Calculated properties

crystal  space group  functional  result
AlPt2TiLa  #119  DFT (r2SCAN)  N(EF) 0.94 per eV per atom
In4Rh2Ru  #139  DFT (r2SCAN)  resistivity × MFP, worst axis 23.2 ×10⁻¹⁶ Ω m²
NpRbCs2Br6  #14  r²SCAN+U  magnitude of the Rb quadrupole coupling constant 2.76 MHz; highest nuclear quadrupole resonance frequency of rubidium 1.43 MHz
ordered Cs0.4Na0.6Cl  #71  r²SCAN+rVV10  ΔE(VB1–VB2) 0.00 eV
MnZr3N  #63  DFT (r2SCAN)  net magnetization 0.0 Bohr magnetons per atom
Sc2ZrIr9  P4/mmm  DFT (r2SCAN)  Sc 3d contribution to N(EF) in states per eV per Sc atom 0.62; Zr 4d contribution to N(EF) in states per eV per Zr atom 0.60; Ir 5d contribution to N(EF) in states per eV per Ir atom 0.93
Pu3MgK2O12  #2  r²SCAN+U  minimum plutonium–oxygen bond distance d_min 1.83 Å; minimum magnesium–oxygen bond distance d_min 2.03 Å; minimum potassium–oxygen bond distance d_min 2.87 Å
SnMg14Sb  #187  DFT (r2SCAN)  volume per atom 23 A^3/atom